{"formula": "alpha-quartz O2Si", "sg": "P3221, #154", "case": "H interstitial neighboring P at the Si position, charge +1, spin 1/2, about C1 symmetry, nucleus: O with 1 P at 1.55 Å and 1 Si at 1.69 Å, 1.55 Å from the atom with the most spin", "xc": "HSE06", "remark": "this charge is never the stable one", "integrated p spin density inside the atomic PAW sphere [electrons]": 0.090}
{"formula": "o-HfO2", "sg": "Pca21, #29", "case": "vacant O site, charge +1, spin 1/2, on the O site with 3 Hf at a mean 2.10 Å, about C1 symmetry, nucleus: O with 3 Hf at 2.01 to 2.19 Å, 3.73 Å from the atom with the most spin", "xc": "HSE06", "remark": "the electron may be partly the host's own", "integrated p spin density inside the atomic PAW sphere [electrons]": 0.009}
{"formula": "sinoite (N2OSi2)", "case": "Zn at the Si position, charge 0, spin 1, about C1 symmetry, nucleus: O with 2 Si at 1.61 to 1.63 Å, 2.66 Å from the atom with the most spin", "xc": "HSE06", "integrated p spin density inside the atomic PAW sphere [electrons]": 0.019}
{"formula": "monoclinic O2Zr", "sg": "P21/c, #14", "case": "La at the Zr position, charge 0, spin 1/2, about C1 symmetry, nucleus: O with 1 O at 2.10 Å and 4 Zr at 2.21 to 2.47 Å, 2.1 Å from the atom with the most spin", "xc": "HSE06", "remark": "a lower, rearranged state exists", "integrated p spin density inside the atomic PAW sphere [electrons]": 0.391}
{"formula": "β-N4Si3", "case": "C at the N position neighboring B at the Si position, charge +1, spin 1/2, on the N site with 3 Si at a mean 1.73 Å, about C1 symmetry, nucleus: N with 3 Si at 1.73 to 1.74 Å, 2.77 Å from the atom with the most spin", "xc": "HSE06", "integrated p spin density inside the atomic PAW sphere [electrons]": 0.028}
{"formula": "alpha-Al2O3", "sg": "R-3c, #167", "case": "vacant Al site neighboring C at the Al position, charge +1, spin 3/2, about C1 symmetry, nucleus: O with 3 Al at 1.87 to 1.98 Å, with the most spin", "xc": "HSE06", "remark": "a state with opposed spins is lower; the ground state is unsure", "integrated p spin density inside the atomic PAW sphere [electrons]": 0.643}
{"formula": "rutile TiO2", "sg": "P42/mnm", "case": "Fe on Ti's site, charge +1, spin 3/2, about C2v symmetry, nucleus: O with 1 Fe at 1.77 Å and 2 Ti at 2.11 Å, 1.77 Å from the atom with the most spin", "xc": "HSE06", "remark": "this charge is never the stable one; the ground state is unsure", "integrated p spin density inside the atomic PAW sphere [electrons]": 0.020}
{"formula": "hafnon (HfO4Si)", "case": "Si antisite on the Hf site, charge -1, spin 1/2, about C1 symmetry, nucleus: O with 1 Si at 1.59 Å and 1 Hf at 2.08 Å, 2.7 Å from the atom with the most spin", "xc": "HSE06", "integrated p spin density inside the atomic PAW sphere [electrons]": 0.024}
{"formula": "β-Ga2O3", "sg": "C2/m", "case": "C on O's site next to F on O's site, charge 0, spin 1/2, on the O site with 3 Ga at a mean 1.91 Å and the O site with 3 Ga at a mean 1.87 Å, about C1 symmetry, nucleus: O with 3 Ga at 1.84 to 1.95 Å, 2.81 Å from the atom with the most spin", "xc": "HSE06", "remark": "this charge is never the stable one", "integrated p spin density inside the atomic PAW sphere [electrons]": 0.029}
{"formula": "wurtzite GaN", "sg": "P63mc, #186", "case": "Cu at the Ga position, charge -1, spin 1/2, about Cs symmetry, nucleus: N with 3 Ga at 1.90 to 1.91 Å and 1 Cu at 2.05 Å, 2.05 Å from the atom with the most spin", "xc": "HSE06", "integrated p spin density inside the atomic PAW sphere [electrons]": 0.018}
{"formula": "GaInO4Zn", "sg": "P2/m, #10", "case": "Zn antisite on the Ga site neighboring Al at the Ga position, Ga and Zn ordered in rows, charge 0, spin 1/2, about Cs symmetry, nucleus: O with 1 Al at 1.88 Å and 3 In at 2.23 to 2.27 Å, 2.6 Å from the atom with the most spin", "xc": "HSE06", "integrated p spin density inside the atomic PAW sphere [electrons]": 0.048}
{"formula": "BN", "sg": "F-43m", "case": "vacancy of B next to a vacancy of N, charge +1, spin 1/2, about Cs symmetry, nucleus: N with 3 B at 1.47 to 1.50 Å, 2.74 Å from the atom with the most spin, mean of 2 alike", "xc": "HSE06", "integrated p spin density inside the atomic PAW sphere [electrons]": 0.068}